According to r2SCAN+rVV10, thallium tetrachloroaurate (TlAuCl₄) (C2/c, monoclinic) has a field gradient Vzz (Au) of 3.47 ×10²¹ V/m², a field gradient's asymmetry (Au) of 0.60, a quadrupole coupling size (Au) of 45.9 MHz and a highest NQR line (Au) of 24.3 MHz.

At the r2SCAN+rVV10 level, TaAs (001) on top of GeS (100) (remark: this method failed a lab check: work of separation) shows a work of separation of 0.70 J/m².

At the r2SCAN+U shifted to the HSE06 gap level, NiGaTeO₆ (P-31c, trigonal) shows a refractive index at 589 nm of 1.31.

At the HSE06+SOC level, Y₂CuInS₄ (Cmcm, orthorhombic) shows a undoped Seebeck coefficient (a, 600 K) of -416 μV/K, a undoped Seebeck coefficient (b, 600 K) of 319 μV/K and a undoped Seebeck coefficient (c, 600 K) of 888 μV/K.

According to r2SCAN meta-GGA, MnCo₂ZnC (P4/mmm, tetragonal) has an elastic constant (C66) of 57.5 GPa.

At the r2SCAN meta-GGA level, the 193Ir Mössbauer spectrum of FeIrO4 (P2/c) shows a quadrupole splitting (Ir) of 1.60 mm/s, a field gradient Vzz (Ir) of 9.06 ×10²¹ V/m² and a field gradient's asymmetry (Ir) of 0.97.

At the r2SCAN+rVV10 with HSE06 band edges level, O on N's site in hexagonal antiperovskite Ba3SbN (P63/mmc) (in the growth that favours it most) (remark: further charges may be stable) shows a formation energy with Fermi level at valence band top (charge +1) of -1.25 eV and a formation energy with Fermi level at valence band top (charge 0) of 0.17 eV.

At the GW (G0W0@r2SCAN) level, alpha-oxovanadium(IV) sulfate (P4/n, tetragonal) shows a calculated least direct gap of 3.77 eV and a distance between the two spins' conduction bottoms of 0.54 eV.

According to HSE06 hybrid DFT, Sm3AlC (Pm-3m) has a undoped carriers of each sign (300 K) of 1.2e+20 per cm³, a undoped carriers of each sign (600 K) of 2.4e+20 per cm³ and a undoped carriers of each sign (900 K) of 4.1e+20 per cm³.

According to r2SCAN+rVV10, ScIrCl6 (C2) has a quadrupole coupling size (Ir) of 28.4 MHz and a highest NQR line (Ir) of 14.7 MHz.

At the r2SCAN meta-GGA level, CoPt₆Cu (Fm-3m, cubic) shows a mean Bader basin volume (Co) of 9.7 Å³, a mean Bader basin volume (Pt) of 16.0 Å³ and a mean Bader basin volume (Cu) of 9.8 Å³.

At the r2SCAN meta-GGA level, Sr₅TaN₄F₂ (Amm2, orthorhombic) shows an electron mass (along c) of 0.92 m_e, an electron mass (along b) of 0.99 m_e and an electron mass (along a) of 3.7 m_e.